Computed values

| crystal | space group | system | method | remark | result |
|---|---|---|---|---|---|
| B2KO6Ta | Pmn2_1 | negative charge carriers (e⁻) | HSE06+SOC | - | Seebeck coefficient at 900 K and a carrier concentration of 1e+18 cm⁻³ -704 μV/K; Seebeck coefficient at 900 K and a carrier concentration of 1e+19 cm⁻³ -506 μV/K; Seebeck coefficient at 900 K and a carrier concentration of 1e+20 cm⁻³ -311 μV/K; Seebeck coefficient at 900 K and a carrier concentration of 1e+21 cm⁻³ -137 μV/K |
| AsF6Li | R-3 | negative charge carriers (e⁻) | r²SCAN+SOC | - | Seebeck coefficient at 900 K and a carrier concentration of 1e+18 cm⁻³ -662 μV/K; Seebeck coefficient at 900 K and a carrier concentration of 1e+19 cm⁻³ -464 μV/K; Seebeck coefficient at 900 K and a carrier concentration of 1e+20 cm⁻³ -270 μV/K; Seebeck coefficient at 900 K and a carrier concentration of 1e+21 cm⁻³ -105 μV/K |
| SrMgP2O7 | P21/c | electrons | r²SCAN+SOC | - | Seebeck coefficient at 900 K and a carrier concentration of 1e+18 cm⁻³ -544 μV/K; Seebeck coefficient at 900 K and a carrier concentration of 1e+19 cm⁻³ -347 μV/K; Seebeck coefficient at 900 K and a carrier concentration of 1e+20 cm⁻³ -162 μV/K |
| ordered GeSe0.5S1.5 | Cm | negative charge carriers (e⁻) | HSE06+SOC | - | Seebeck coefficient at 900 K and a carrier concentration of 1e+18 cm⁻³ -577 μV/K; Seebeck coefficient at 900 K and a carrier concentration of 1e+19 cm⁻³ -380 μV/K; Seebeck coefficient at 900 K and a carrier concentration of 1e+20 cm⁻³ -197 μV/K; Seebeck coefficient at 900 K and a carrier concentration of 1e+21 cm⁻³ -94 μV/K |
| Cu2ZnSiSeS3 | Cm | holes | r²SCAN+SOC | - | Seebeck coefficient at 900 K and a carrier concentration of 1e+18 cm⁻³ 778 μV/K; Seebeck coefficient at 900 K and a carrier concentration of 1e+19 cm⁻³ 581 μV/K; Seebeck coefficient at 900 K and a carrier concentration of 1e+20 cm⁻³ 384 μV/K; Seebeck coefficient at 900 K and a carrier concentration of 1e+21 cm⁻³ 201 μV/K |
| PScSe4 | P-1 | p-type carriers | r²SCAN+SOC | The undoped crystal's own electrons and holes change the coefficient by 10 μV/K or more up to 10¹⁸ per cm³ at 900 K, and the second set's often at heavier doping and lower temperature too. Those values hang on the gap, and on giving electrons and holes the same relaxation time. r2SCAN usually makes a gap too narrow. HSE06 gives these bands a gap of 1.72 eV | Seebeck coefficient at 900 K and a carrier concentration of 1e+18 cm⁻³ 638 μV/K; Seebeck coefficient at 900 K and a carrier concentration of 1e+19 cm⁻³ 534 μV/K; Seebeck coefficient at 900 K and a carrier concentration of 1e+20 cm⁻³ 337 μV/K; Seebeck coefficient at 900 K and a carrier concentration of 1e+21 cm⁻³ 148 μV/K |
| Ag2BaGeS3Se | Cm | p-type carriers | HSE06+SOC | - | Seebeck coefficient at 900 K and a carrier concentration of 1e+18 cm⁻³ 560 μV/K; Seebeck coefficient at 900 K and a carrier concentration of 1e+19 cm⁻³ 363 μV/K; Seebeck coefficient at 900 K and a carrier concentration of 1e+20 cm⁻³ 181 μV/K; Seebeck coefficient at 900 K and a carrier concentration of 1e+21 cm⁻³ 84 μV/K |
| Cd2OS | Cm | p-type carriers | HSE06+SOC | - | Seebeck coefficient at 900 K and a carrier concentration of 1e+18 cm⁻³ 705 μV/K; Seebeck coefficient at 900 K and a carrier concentration of 1e+19 cm⁻³ 518 μV/K; Seebeck coefficient at 900 K and a carrier concentration of 1e+20 cm⁻³ 320 μV/K; Seebeck coefficient at 900 K and a carrier concentration of 1e+21 cm⁻³ 126 μV/K |
| CdBeSe2 | I-42d | electrons | r²SCAN+SOC | - | Seebeck coefficient at 900 K and a carrier concentration of 1e+18 cm⁻³ -429 μV/K; Seebeck coefficient at 900 K and a carrier concentration of 1e+19 cm⁻³ -238 μV/K; Seebeck coefficient at 900 K and a carrier concentration of 1e+20 cm⁻³ -90 μV/K |
| AgBO2 | C2/c | negative charge carriers (e⁻) | r²SCAN+SOC | - | Seebeck coefficient at 900 K and a carrier concentration of 1e+18 cm⁻³ -619 μV/K; Seebeck coefficient at 900 K and a carrier concentration of 1e+19 cm⁻³ -421 μV/K; Seebeck coefficient at 900 K and a carrier concentration of 1e+20 cm⁻³ -230 μV/K; Seebeck coefficient at 900 K and a carrier concentration of 1e+21 cm⁻³ -82 μV/K |
| ferrielectric CuInP2S6 | - | p-type carriers | HSE06+SOC | - | Seebeck coefficient at 900 K and a carrier concentration of 1e+18 cm⁻³ 797 μV/K; Seebeck coefficient at 900 K and a carrier concentration of 1e+19 cm⁻³ 598 μV/K; Seebeck coefficient at 900 K and a carrier concentration of 1e+20 cm⁻³ 400 μV/K; Seebeck coefficient at 900 K and a carrier concentration of 1e+21 cm⁻³ 202 μV/K |
| Ba3SiO5 | I4/mcm | electrons | HSE06+SOC | - | Seebeck coefficient at 900 K and a carrier concentration of 1e+18 cm⁻³ -760 μV/K; Seebeck coefficient at 900 K and a carrier concentration of 1e+19 cm⁻³ -561 μV/K; Seebeck coefficient at 900 K and a carrier concentration of 1e+20 cm⁻³ -363 μV/K; Seebeck coefficient at 900 K and a carrier concentration of 1e+21 cm⁻³ -162 μV/K |
| tetragonal Na3PS4 | - | negative charge carriers (e⁻) | HSE06+SOC | - | Seebeck coefficient at 900 K and a carrier concentration of 1e+18 cm⁻³ -571 μV/K; Seebeck coefficient at 900 K and a carrier concentration of 1e+19 cm⁻³ -374 μV/K; Seebeck coefficient at 900 K and a carrier concentration of 1e+20 cm⁻³ -187 μV/K; Seebeck coefficient at 900 K and a carrier concentration of 1e+21 cm⁻³ -66 μV/K |
| Ba2HoO6Sb | Fm-3m | negative charge carriers (e⁻) | DFT-HSE06 | - | Seebeck coefficient at 900 K and a carrier concentration of 1e+18 cm⁻³ -520 μV/K; Seebeck coefficient at 900 K and a carrier concentration of 1e+19 cm⁻³ -325 μV/K; Seebeck coefficient at 900 K and a carrier concentration of 1e+20 cm⁻³ -156 μV/K |
| Ho2O2Se | P-3m1 | p-type carriers | r²SCAN+SOC | - | Seebeck coefficient at 900 K and a carrier concentration of 1e+18 cm⁻³ 642 μV/K; Seebeck coefficient at 900 K and a carrier concentration of 1e+19 cm⁻³ 445 μV/K; Seebeck coefficient at 900 K and a carrier concentration of 1e+20 cm⁻³ 253 μV/K; Seebeck coefficient at 900 K and a carrier concentration of 1e+21 cm⁻³ 105 μV/K |
| M'-O4TaY | - | negative charge carriers (e⁻) | HSE06+SOC | - | Seebeck coefficient at 900 K and a carrier concentration of 1e+18 cm⁻³ -769 μV/K; Seebeck coefficient at 900 K and a carrier concentration of 1e+19 cm⁻³ -571 μV/K; Seebeck coefficient at 900 K and a carrier concentration of 1e+20 cm⁻³ -374 μV/K; Seebeck coefficient at 900 K and a carrier concentration of 1e+21 cm⁻³ -184 μV/K |
| LiN3·H2O | P6_3/mcm | negative charge carriers (e⁻) | r²SCAN+SOC | - | Seebeck coefficient at 900 K and a carrier concentration of 1e+18 cm⁻³ -699 μV/K; Seebeck coefficient at 900 K and a carrier concentration of 1e+19 cm⁻³ -501 μV/K; Seebeck coefficient at 900 K and a carrier concentration of 1e+20 cm⁻³ -304 μV/K; Seebeck coefficient at 900 K and a carrier concentration of 1e+21 cm⁻³ -116 μV/K |
| BeSe2Zn | I-42d | p-type carriers | HSE06+SOC | - | Seebeck coefficient at 900 K and a carrier concentration of 1e+18 cm⁻³ 663 μV/K; Seebeck coefficient at 900 K and a carrier concentration of 1e+19 cm⁻³ 465 μV/K; Seebeck coefficient at 900 K and a carrier concentration of 1e+20 cm⁻³ 274 μV/K; Seebeck coefficient at 900 K and a carrier concentration of 1e+21 cm⁻³ 122 μV/K |
| BiNbO4 | Cmc21 | holes | r²SCAN+SOC | - | Seebeck coefficient at 900 K and a carrier concentration of 1e+18 cm⁻³ 827 μV/K; Seebeck coefficient at 900 K and a carrier concentration of 1e+19 cm⁻³ 628 μV/K; Seebeck coefficient at 900 K and a carrier concentration of 1e+20 cm⁻³ 430 μV/K; Seebeck coefficient at 900 K and a carrier concentration of 1e+21 cm⁻³ 236 μV/K |
| P3Sr | C2/m | negative charge carriers (e⁻) | r²SCAN+SOC | The undoped crystal's own electrons and holes change the coefficient by 10 μV/K or more up to 10¹⁹ per cm³ at 300 K, up to 10¹⁹ at 600 K and up to 10²⁰ at 900 K, and the second set's often at heavier doping and lower temperature too. Those values, of which some even have their sign reversed, hang on the gap, and on giving electrons and holes the same relaxation time. r2SCAN can close a real gap. HSE06 gives these bands a gap of 0.31 eV | Seebeck coefficient at 900 K and a carrier concentration of 1e+18 cm⁻³ 3 μV/K; Seebeck coefficient at 900 K and a carrier concentration of 1e+19 cm⁻³ -28 μV/K; Seebeck coefficient at 900 K and a carrier concentration of 1e+20 cm⁻³ -146 μV/K |
| N2U | Fm-3m | p-type carriers | r²SCAN+SOC | The undoped crystal's own electrons and holes change the coefficient by 10 μV/K or more up to 10¹⁸ per cm³ at 600 K and up to 10²⁰ at 900 K, and the second set's often at heavier doping and lower temperature too. Those values hang on the gap, and on giving electrons and holes the same relaxation time. r2SCAN usually makes a gap too narrow. HSE06 gives these bands a gap of 1.35 eV | Seebeck coefficient at 900 K and a carrier concentration of 1e+18 cm⁻³ 155 μV/K; Seebeck coefficient at 900 K and a carrier concentration of 1e+19 cm⁻³ 267 μV/K; Seebeck coefficient at 900 K and a carrier concentration of 1e+20 cm⁻³ 438 μV/K; Seebeck coefficient at 900 K and a carrier concentration of 1e+21 cm⁻³ 266 μV/K |
| B2O6SrTi | R-3 | p-type carriers | HSE06+SOC | - | Seebeck coefficient at 900 K and a carrier concentration of 1e+18 cm⁻³ 847 μV/K; Seebeck coefficient at 900 K and a carrier concentration of 1e+19 cm⁻³ 649 μV/K; Seebeck coefficient at 900 K and a carrier concentration of 1e+20 cm⁻³ 450 μV/K; Seebeck coefficient at 900 K and a carrier concentration of 1e+21 cm⁻³ 254 μV/K |
| KYP2O7 | Cmcm | holes | HSE06+SOC | - | Seebeck coefficient at 900 K and a carrier concentration of 1e+18 cm⁻³ 830 μV/K; Seebeck coefficient at 900 K and a carrier concentration of 1e+19 cm⁻³ 632 μV/K; Seebeck coefficient at 900 K and a carrier concentration of 1e+20 cm⁻³ 434 μV/K; Seebeck coefficient at 900 K and a carrier concentration of 1e+21 cm⁻³ 238 μV/K |
| stibnite (S3Sb2) | - | p-type carriers | HSE06+SOC | - | Seebeck coefficient at 900 K and a carrier concentration of 1e+18 cm⁻³ 721 μV/K; Seebeck coefficient at 900 K and a carrier concentration of 1e+19 cm⁻³ 523 μV/K; Seebeck coefficient at 900 K and a carrier concentration of 1e+20 cm⁻³ 331 μV/K; Seebeck coefficient at 900 K and a carrier concentration of 1e+21 cm⁻³ 163 μV/K |